Calculations on RuMo (P4/mmm, #123) with DFT (PBEsol) yield a density of states within about 0.2 eV of the Fermi energy of 1.037 states/eV per atom and a Fermi velocity averaged over the Fermi surface of 6.128 10⁵ m/s. With PW91, we obtain for Ge₃SiO₈ (P2/m, #10) an electron effective mass m* of 0.29 m0.